Computed values

At the r²SCAN with the RPA's correction level, Zr5Al13Ge2 (C2/m, no. 12) shows a RPA-corrected average energy of a set of vacancies of 1.95 eV.

At the r²SCAN+U level, NiAlCrO4 (Imma, no. 74) shows a magnetic moment per atom of 0.00 μB per atom.

At the DFT-r2SCAN level, Y2ZrO5 (Pnma, no. 62) shows a modulus of rigidity of 73 GPa and a Young's modulus of 188 GPa.

At the r²SCAN+rVV10 level, GdAs31Te16Se32 (Cm) shows a modulus of rigidity of 18 GPa and a Young's modulus of 45 GPa.